Calculated properties

BaSrGe2 (Pmc21), (010) surface, 18.8 Å film by PBEsol => work function Φ 2.6 eV